Computed values

With r2SCAN, we obtain for a (010) slab of ZnSiAsP in Cc, no. 9 (terminated by ZnAs over SiP, from the bulk band edges) an ionization potential of 5.38 eV.

Calculations on the In_Ca defect in In2CaF8 in C2/m, no. 12 with r2SCAN with HSE06 band edges yield an E_ZPL (hole capture, initial charge 0) of 6.04 eV, a Franck–Condon shift for hole capture at charge 0 of 1.22 eV, an average phonon energy for hole capture in charge state 0 of 55 meV, a lower limit of the Huang-Rhys parameter for hole capture at q = 0 of 22.4, a classical activation barrier to radiationless hole capture at a centre of charge 0 of 4.75 eV and an emission peak energy for radiative hole capture in charge state 0 of 4.82 eV.

With r2SCAN, we obtain for a (01-12) slab of Ru2SrO8 in R-3, no. 148 (terminated by O over O, Ru, O, O and Sr) a surface energy γ of 0.32 J/m^2.

Calculations on La on Ba's site in Ba2GeTe2Se2 in P21/m (site 2e at 0.22 0.25 0.05, in the growth that favours it most) with r2SCAN+rVV10 with HSE06 band edges yield a defect formation energy E^f for a mid-gap Fermi level of 0.40 eV.

Calculations on a (0001) slab of IrSc6Sb2 in P-62m, no. 189 (terminated by Sc3Ir over Sc3Sb2) with r2SCAN yield a vacuum work function of 3.30 eV.

With r2SCAN, we obtain for the (10-12) surface of TiPtAl in P63/mmc (ending in PtAl over 2 Ti) a vacuum work function of 4.35 eV.

Calculations on orthorhombic As2O5 with r2SCAN with HSE06 band edges (remark: only lower bounds) yield a p-type pinning energy E_pin(p) − E_VBM of 1.47 eV and an n-type Fermi-level limit below the conduction band edge of -1.05 eV.

With r2SCAN, we obtain for a neutral S vacancy in Al4C2SeS in I-4 (S-rich) a ΔEf of 4.67 eV.